crystal; symmetry; theory; ρ [g/cm^3]; ⟨dNN⟩ [Å]; cell parameter a [Å]; unit-cell edge length c [Å]; mean bond length between the Zn site and its 4 nearest neighbours [Å]
Mg2Zn4Se5Te; P3m1; r2SCAN; 4.620; 2.488; 4.124; 20.32; 2.508